Relaxed structures from a DFT study of these cases:
- a Si dangling bond (backed by two C and one N) with added OH near the interface of nitrided SiO2 on 4H-SiC(11-20)
- a Si dangling bond (backed by two C and one N) near the interface of nitrided SiO2 on 4H-SiC(11-20)

They can include metastable forms and reference structures, such as a clean host or a free molecule. Learned potentials proposed many of the starting structures, and made any amorphous part.

A periodic cell (C68H4N12O61Si107), relaxed in r2SCAN:
252
Lattice="10.6618 0 0 0 10.0772 0 0.2082 1.0451 27.3764" pbc="T T T"
Si 2.636 0.168 0.597
C 2.725 2.128 0.561
Si 0.95 2.878 0.635
Si 8.017 0.398 0.726
Si 9.951 5.383 0.68
Si 6.198 7.813 0.71
C 6.304 9.687 0.7
Si 6.269 2.851 0.781
Si 4.589 5.284 0.777
Si 0.936 7.839 0.771
N 1.006 9.603 0.849
N 7.855 2.149 0.907
N 0.877 4.641 0.851
N 6.213 4.604 0.896
N 4.624 7.036 0.906
N 10.01 7.134 0.898
C 0.043 2.126 2.131
C 8.935 4.665 2.123
C 3.619 9.657 2.127
Si 0.076 0.237 2.17
Si 5.377 0.261 2.199
C 5.349 2.144 2.244
Si 3.584 2.742 2.201
Si 8.913 2.775 2.175
C 3.584 4.64 2.218
Si 1.82 5.271 2.202
Si 7.166 5.282 2.196
C 1.875 7.152 2.219
C 7.205 7.169 2.151
Si 3.646 7.751 2.207
Si 8.98 7.797 2.18
C 8.963 9.698 2.156
Si 2.721 0.216 3.71
Si 8.07 0.246 3.733
C 2.695 2.116 3.726
C 8.065 2.149 3.749
Si 0.92 2.75 3.721
C 0.936 4.643 3.747
Si 9.823 5.281 3.725
C 9.831 7.182 3.748
Si 6.299 7.796 3.732
C 0.94 9.685 3.739
C 6.287 9.689 3.727
Si 6.272 2.765 3.762
C 6.286 4.659 3.758
Si 4.496 5.272 3.761
C 4.518 7.173 3.765
Si 0.958 7.792 3.753
Si 0.062 0.237 5.282
Si 5.396 0.237 5.272
C 0.052 2.131 5.274
C 5.383 2.132 5.288
Si 3.601 2.749 5.275
Si 8.94 2.759 5.288
C 3.606 4.639 5.289
C 8.94 4.649 5.273
Si 1.828 5.271 5.284
Si 7.165 5.281 5.289
C 1.843 7.168 5.287
C 7.176 7.175 5.275
Si 3.621 7.794 5.29
Si 8.951 7.798 5.285
C 3.616 9.684 5.264
C 8.947 9.687 5.277
C 2.719 2.131 6.82
C 8.05 2.135 6.828
Si 0.942 2.754 6.816
Si 6.272 2.759 6.824
C 0.943 4.643 6.823
C 6.276 4.648 6.826
Si 4.498 5.274 6.825
Si 9.832 5.278 6.816
C 4.505 7.171 6.828
C 9.838 7.172 6.82
Si 0.952 7.794 6.821
Si 6.282 7.797 6.813
C 0.949 9.683 6.826
C 6.279 9.685 6.812
Si 2.724 10.314 6.814
Si 8.057 10.318 6.818
C 7.173 7.173 8.347
Si 5.39 10.318 8.349
C 5.384 2.135 8.356
C 10.717 2.13 8.357
Si 3.607 2.756 8.364
Si 8.94 2.755 8.368
C 3.609 4.645 8.361
C 8.941 4.644 8.357
Si 1.832 5.275 8.358
Si 7.167 5.279 8.359
C 1.842 7.17 8.353
Si 3.617 7.796 8.364
Si 8.949 7.795 8.355
C 3.612 9.686 8.358
C 8.947 9.685 8.358
Si 10.723 10.314 8.37
C 2.716 2.132 9.912
C 8.047 2.133 9.912
Si 0.936 2.75 9.901
Si 6.27 2.76 9.892
C 0.942 4.64 9.895
C 6.276 4.649 9.897
Si 4.502 5.278 9.896
Si 9.827 5.272 9.898
C 4.513 7.175 9.903
C 9.842 7.168 9.887
Si 0.959 7.792 9.89
Si 6.29 7.798 9.884
C 0.95 9.681 9.921
C 6.282 9.686 9.879
Si 2.727 10.313 9.907
Si 8.06 10.316 9.899
C 5.388 2.144 11.426
C 10.709 2.126 11.438
C 8.928 4.637 11.443
C 3.623 4.654 11.434
Si 1.837 5.265 11.427
Si 7.155 5.282 11.436
C 1.853 7.172 11.413
C 7.181 7.179 11.415
Si 3.634 7.796 11.447
Si 8.969 7.797 11.423
C 8.943 9.69 11.441
Si 5.403 10.32 11.412
Si 8.925 2.743 11.465
Si 3.598 2.762 11.455
C 3.615 9.693 11.454
Si 10.721 10.305 11.475
C 2.673 2.14 13.037
Si 0.897 2.718 13.005
Si 6.258 2.766 12.983
C 0.936 4.621 12.973
C 6.269 4.656 13.015
Si 4.485 5.286 12.996
Si 9.849 5.28 12.953
C 4.557 7.169 13.015
C 9.893 7.165 12.952
Si 0.998 7.786 12.97
Si 6.323 7.794 12.974
C 6.298 9.69 12.951
Si 2.706 10.332 13.003
Si 8.077 10.296 13.015
C 8.029 2.126 13.054
C 0.952 9.674 13.077
N 2.016 7.101 14.237
N 10.581 2.004 14.314
N 5.232 2.137 14.267
N 3.496 4.621 14.312
N 7.327 7.133 14.275
N 9.015 9.567 14.342
Si 1.884 5.366 14.408
Si 8.943 7.811 14.432
Si 5.347 10.446 14.369
Si 9.015 2.77 14.542
Si 3.646 2.869 14.469
C 9.003 4.666 14.54
Si 7.247 5.375 14.459
Si 3.59 7.817 14.479
C 3.649 9.682 14.479
Si 10.597 10.328 14.567
H 3.14 10.038 15.385
O 6.335 10.082 15.583
O 0.922 5.147 15.728
O 9.652 7.107 15.742
O 6.47 4.909 15.806
Si 9.982 5.496 15.914
O 4.178 7.314 15.909
O 8.54 2.185 15.983
O 3.142 2.517 15.996
O 0.451 9.892 16.078
H 7.7 2.426 16.383
O 4.151 4.675 17.125
Si 5.734 5.041 17.222
Si 6.383 9.996 17.163
Si 3.321 3.319 17.412
O 9.533 5.066 17.409
Si 4.631 7.583 17.434
O 5.123 9.109 17.637
O 7.757 9.321 17.601
O 6.387 1.414 17.745
Si 0.531 9.963 17.712
O 5.84 6.554 17.762
O 0.409 1.43 18.136
O 1.889 3.582 18.08
O 6.403 3.974 18.233
O 1.951 9.409 18.261
O 4.2 2.499 18.513
O 3.426 7.314 18.475
O 10.073 9.138 18.565
Si 5.806 2.552 18.717
Si 0.939 2.659 19.014
Si 9.867 5.017 18.987
Si 8.524 9.273 19.014
O 0.43 6.034 19.32
Si 2.739 8.493 19.343
O 10.309 3.529 19.44
O 7.889 8.017 19.806
O 8.61 5.484 19.909
O 8.259 10.585 19.94
O 3.935 9.305 20.064
O 6.291 2.309 20.218
O 1.812 2.168 20.28
O 1.783 7.897 20.508
Si 0.658 6.774 20.746
Si 8.43 6.855 20.776
Si 7.2 1.192 20.964
O 9.899 7.389 21.239
Si 4.554 9.77 21.477
O 6.141 10.134 21.457
O 3.744 1.036 21.839
Si 2.35 1.832 21.75
O 1.038 5.695 21.9
O 7.46 6.618 22.038
O 8.047 1.955 22.118
O 1.177 0.966 22.471
O 4.298 8.577 22.538
O 2.649 3.162 22.629
O 9.682 4.103 22.64
O 7.001 4.211 22.941
Si 8.324 3.269 23.036
Si 0.18 5.142 23.163
Si 6.837 5.788 23.296
O 5.3 6.298 23.557
Si 4.939 7.876 23.842
O 10.174 6.354 23.97
O 6.393 8.526 24.053
Si 1.025 10.835 24.068
Si 2.316 3.384 24.197
O 1.2 4.534 24.25
O 10.136 10.711 24.435
O 1.914 9.579 24.52
O 8.586 2.78 24.566
O 7.686 5.976 24.673
O 1.651 2.049 24.821
O 8.887 8.252 25.044
O 7.562 10.518 25.012
O 3.604 3.741 25.088
Si 9.096 6.652 25.115
O 4.011 8.216 25.137
Si 8.897 1.326 25.192
Si 7.432 8.928 25.195
Si 2.853 9.167 25.769
Si 4.046 3.99 26.619
O 9.538 6.119 26.579
O 6.907 8.394 26.621
O 3.395 10.487 26.612
O 9.173 1.312 26.778
O 5.599 3.471 26.828
H 0.413 3.612 26.777
O 4.115 5.619 26.843
O 1.889 8.364 26.793
H 5.973 11.079 27.186

A periodic cell (C68H4N12O61Si107), relaxed in HSE06:
252
Lattice="10.6618 0 0 0 10.0772 0 0.2082 1.0451 27.3764" pbc="T T T"
Si 2.632 0.168 0.616
C 2.722 2.13 0.582
Si 8.013 0.403 0.741
Si 0.949 2.881 0.656
Si 9.951 5.386 0.695
Si 6.199 7.815 0.728
C 6.302 9.688 0.718
Si 6.262 2.852 0.803
Si 4.591 5.283 0.799
Si 0.938 7.842 0.787
N 7.847 2.15 0.93
N 0.874 4.642 0.869
N 6.211 4.602 0.917
N 4.63 7.033 0.927
N 10.015 7.134 0.917
N 1.006 9.603 0.87
C 0.039 2.126 2.146
C 8.934 4.666 2.134
C 3.619 9.656 2.139
Si 0.076 0.237 2.185
Si 5.376 0.261 2.214
Si 3.58 2.742 2.216
Si 8.909 2.775 2.19
C 3.581 4.639 2.235
Si 1.818 5.271 2.216
Si 7.165 5.282 2.212
C 1.878 7.151 2.231
C 7.209 7.169 2.164
Si 3.649 7.75 2.221
Si 8.983 7.796 2.193
C 8.963 9.699 2.166
C 5.344 2.143 2.261
Si 2.719 0.216 3.719
Si 8.069 0.247 3.741
C 2.691 2.115 3.737
Si 0.917 2.75 3.731
Si 9.822 5.281 3.733
Si 6.301 7.796 3.74
C 0.939 9.685 3.75
C 6.287 9.688 3.737
C 8.062 2.149 3.76
Si 6.271 2.765 3.773
C 0.934 4.643 3.757
C 6.285 4.659 3.769
Si 4.495 5.273 3.771
C 4.521 7.173 3.776
C 9.833 7.182 3.758
Si 0.959 7.792 3.762
Si 0.06 0.238 5.288
Si 5.394 0.237 5.277
C 0.048 2.131 5.281
C 5.38 2.132 5.295
Si 3.599 2.748 5.28
Si 8.938 2.76 5.295
C 3.604 4.639 5.296
C 8.94 4.65 5.277
Si 1.828 5.271 5.29
Si 7.166 5.282 5.296
C 1.845 7.168 5.292
C 7.179 7.175 5.28
Si 3.622 7.795 5.296
Si 8.952 7.799 5.29
C 3.615 9.684 5.269
C 8.946 9.687 5.282
C 2.716 2.131 6.822
C 8.047 2.136 6.831
Si 0.94 2.755 6.818
Si 6.271 2.759 6.826
C 0.943 4.644 6.824
C 6.275 4.648 6.828
Si 4.498 5.275 6.827
Si 9.832 5.279 6.817
C 4.507 7.171 6.83
C 9.84 7.173 6.821
Si 0.953 7.795 6.822
Si 6.282 7.798 6.814
C 0.949 9.684 6.828
C 6.279 9.686 6.814
Si 2.723 10.315 6.815
Si 8.055 10.319 6.819
C 1.844 7.171 8.35
C 7.175 7.173 8.343
Si 5.389 10.319 8.347
C 5.381 2.135 8.354
C 10.714 2.131 8.355
Si 3.605 2.757 8.363
Si 8.938 2.756 8.366
C 3.608 4.646 8.359
C 8.941 4.645 8.354
Si 1.833 5.276 8.356
Si 7.167 5.28 8.357
Si 3.618 7.797 8.362
Si 8.95 7.796 8.352
C 3.612 9.687 8.355
C 8.946 9.685 8.355
Si 10.722 10.315 8.368
C 2.713 2.133 9.906
C 8.044 2.134 9.906
Si 0.934 2.751 9.894
Si 6.269 2.761 9.885
C 0.941 4.641 9.888
C 6.276 4.65 9.891
Si 4.502 5.28 9.889
Si 9.827 5.273 9.891
C 4.515 7.176 9.897
C 9.844 7.168 9.879
Si 0.96 7.793 9.882
Si 6.29 7.799 9.876
C 0.95 9.682 9.916
C 6.282 9.687 9.873
Si 2.726 10.314 9.901
Si 8.058 10.317 9.893
C 5.385 2.146 11.415
C 10.706 2.126 11.425
Si 3.596 2.763 11.446
C 8.926 4.638 11.433
C 3.622 4.655 11.423
Si 1.837 5.266 11.415
Si 7.155 5.284 11.426
C 1.857 7.173 11.4
C 7.184 7.18 11.402
Si 3.636 7.797 11.438
Si 8.97 7.799 11.411
C 3.616 9.694 11.443
C 8.943 9.691 11.43
Si 5.402 10.322 11.403
Si 8.923 2.744 11.456
Si 10.72 10.306 11.467
Si 9.849 5.283 12.938
C 9.897 7.167 12.933
C 6.3 9.691 12.939
C 2.67 2.142 13.023
C 8.026 2.128 13.042
Si 0.895 2.718 12.988
Si 6.256 2.767 12.968
C 0.934 4.622 12.955
C 6.268 4.658 13.003
Si 4.484 5.287 12.98
C 4.56 7.17 13.003
Si 1.001 7.788 12.952
Si 6.326 7.795 12.958
Si 2.706 10.335 12.986
Si 8.079 10.297 13.001
C 0.952 9.676 13.066
N 5.226 2.138 14.245
N 2.019 7.101 14.211
N 7.333 7.134 14.25
N 10.578 2.005 14.291
N 3.492 4.623 14.29
N 9.019 9.567 14.323
Si 1.883 5.369 14.384
Si 7.25 5.381 14.442
Si 8.946 7.812 14.407
Si 5.344 10.45 14.351
Si 9.018 2.774 14.522
Si 3.644 2.872 14.45
C 9.005 4.67 14.524
Si 3.588 7.821 14.46
C 3.647 9.685 14.459
Si 10.595 10.333 14.555
H 3.139 10.042 15.364
O 6.321 10.089 15.575
O 0.921 5.158 15.702
O 9.653 7.113 15.716
O 6.473 4.931 15.791
Si 9.986 5.506 15.893
O 4.16 7.328 15.898
O 8.555 2.193 15.964
O 3.146 2.529 15.98
O 0.447 9.913 16.071
H 7.71 2.406 16.363
O 4.152 4.683 17.102
Si 5.729 5.056 17.202
Si 6.361 10.006 17.155
Si 3.323 3.33 17.394
O 9.548 5.094 17.394
Si 4.614 7.593 17.421
O 5.101 9.12 17.622
O 7.725 9.329 17.612
O 6.375 1.427 17.726
O 5.824 6.567 17.744
Si 0.525 9.975 17.705
O 0.433 1.437 18.142
O 1.896 3.588 18.07
O 6.398 3.99 18.21
O 1.93 9.396 18.264
O 4.202 2.516 18.495
O 3.417 7.32 18.466
O 10.051 9.169 18.546
Si 5.804 2.57 18.696
Si 0.944 2.676 19.011
Si 9.87 5.032 18.971
Si 8.509 9.293 19.012
O 0.435 6.034 19.326
Si 2.729 8.489 19.342
O 10.305 3.541 19.41
O 7.895 8.035 19.812
O 8.613 5.503 19.888
O 8.247 10.601 19.941
O 3.924 9.298 20.064
O 6.29 2.33 20.196
O 1.797 2.211 20.298
O 1.783 7.889 20.511
Si 0.656 6.771 20.752
Si 8.432 6.863 20.768
Si 7.188 1.217 20.955
O 9.899 7.386 21.239
O 6.124 10.164 21.443
Si 4.544 9.783 21.468
O 3.727 1.043 21.818
Si 2.344 1.853 21.757
O 1.028 5.698 21.911
O 7.462 6.619 22.026
O 8.028 1.982 22.109
O 1.174 0.989 22.483
O 4.304 8.602 22.542
O 2.668 3.168 22.647
O 9.669 4.118 22.663
Si 8.309 3.283 23.042
O 6.991 4.229 22.951
Si 10.835 5.15 23.177
Si 6.837 5.808 23.294
O 5.303 6.324 23.554
Si 4.935 7.897 23.845
O 10.183 6.362 23.993
O 6.388 8.539 24.072
Si 1.019 10.854 24.077
Si 2.321 3.394 24.209
O 1.2 4.535 24.25
O 10.132 10.737 24.447
O 1.897 9.595 24.537
O 8.561 2.781 24.565
O 7.691 5.995 24.666
O 1.653 2.062 24.828
O 7.559 10.52 25.029
O 3.597 3.753 25.113
Si 9.097 6.663 25.127
O 3.997 8.236 25.132
O 8.882 8.26 25.061
Si 8.886 1.337 25.201
Si 7.428 8.934 25.212
Si 2.841 9.181 25.778
Si 4.043 3.995 26.642
O 9.535 6.131 26.592
O 6.906 8.404 26.638
O 3.385 10.493 26.627
O 9.158 1.333 26.787
H 0.419 3.618 26.796
O 1.885 8.376 26.805
O 5.593 3.475 26.852
O 4.115 5.62 26.868
H 5.971 11.079 27.204
